* Ta₂Ag (I4/mcm): DFT (PBE) formation energy 0.50 eV per atom
* GaYN2 (P4/mmm): PET-MAD-S 1.6 (machine-learned potential) formation energy -0.86 eV per atom
* Nb₃Ta₃Al₂ (R32): PET-OMAD-S (machine-learned potential) formation energy -0.15 eV per atom
* HfTiN₂ (Pmmn): DFT (PBE) formation energy -1.59 eV per atom
* HfNbTi2O8 (P-4m2): MACE-MPA-0 (machine-learned potential) formation energy -3.08 eV per atom
* Sc₂InAl₂N₅ (Immm): DFT-LDA (remark: doubtful: it includes the strain energy of another functional's geometry) formation energy -1.66 eV per atom
* ErGdV2Mn2 (C2/m): PBE+U formation energy 0.15 eV per atom
* Pt₃NiSi₄ (Pm): PET-OMat-S (machine-learned potential) formation energy -0.61 eV per atom
* KScTi2O6 (Amm2): DFT (PBEsol) formation energy -3.00 eV per atom
* CsCl-type RbI: PW91 formation energy -1.61 eV per atom; vs measured: RbI (cubic, Fm-3m): formation enthalpy = -334 kJ/mol (298 K)
* TiNbO₄ (I4₁/a): SevenNet-0 (machine-learned potential) formation energy -2.69 eV per atom
* InB₃N₂As₂ (P3m1): rev-vdW-DF2 formation energy 0.69 eV per atom
* 2H-SiC, input structure: wurtzite (B4): revTPSS (remark: doubtful: it includes the strain energy of another functional's geometry) formation energy -0.36 eV per atom; vs measured: SiC (phase not stated): formation enthalpy = -65.3 kJ/mol (298 K, marked uncertain)
* Pb₄S₂SeTe (Pm): r2SCAN+rVV10 formation energy -0.60 eV per atom
* Ta₂VC₃ (P-3m1): r2SCAN meta-GGA (remark: doubtful: it includes the strain energy of another functional's geometry) formation energy -0.65 eV per atom
* TaWMo₂S₈ (P-6m2): PBE+D3(BJ) formation energy -1.03 eV per atom
* Al₈P₅As₃ (Pm): SevenNet-l3i5 (machine-learned potential) formation energy -0.58 eV per atom
* Ag₂MgHgAs₂S₆ (P1): DFT-LDA formation energy -0.42 eV per atom
* Au₂AgSn (Amm2): r2SCAN+rVV10 (remark: doubtful: it includes the strain energy of another functional's geometry) formation energy -0.04 eV per atom
* Zn₄GeSiO₈ (P3m1): DFT (PBEsol) formation energy -1.76 eV per atom
* VMoAs₂ (P3m1): r2SCAN meta-GGA formation energy -0.39 eV per atom
* anti-Ruddlesden-Popper Sr₄Sb₂O: DFT-LDA (remark: doubtful: it includes the strain energy of another functional's geometry) formation energy -1.74 eV per atom
* LiCu₅ (P6/mmm): PET-OMAD-S (machine-learned potential) formation energy 0.07 eV per atom
* LuTaPtZn (P4mm): DFT (PBEsol) formation energy -0.40 eV per atom
* LaIn3 (Pm-3m): DFT (PBE) formation energy -0.47 eV per atom; vs measured: formation enthalpy = -209 kJ/mol, or -0.542 eV/atom (AuCu3 type, 298 K, calorimetry)
* Ga₆AlSb₃As₄ (R3m): DFT (PBE) (remark: doubtful: it includes the strain energy of another functional's geometry) formation energy -0.24 eV per atom
* Nb3AsP2 (Cm), Cm order with 42% unlike pairs: SevenNet-0 (machine-learned potential) formation energy -0.84 eV per atom
* Al₂In₂BiAs₂Sb (Pmm2): DFT (PBE) formation energy -0.16 eV per atom
* Cd3GaC (Pm-3m): DFT-LDA formation energy 0.80 eV per atom
* FePd (Pm-3m): MACE-MPA-0 (machine-learned potential) (remark: not the ground state) formation energy 0.06 eV per atom
* NbWCo₄ (F-43m): DFT (PBE) (remark: doubtful: it includes the strain energy of another functional's geometry) formation energy -0.04 eV per atom
* CaPbZrTiO₆ (Pmm2): DFT (PBEsol) formation energy -2.84 eV per atom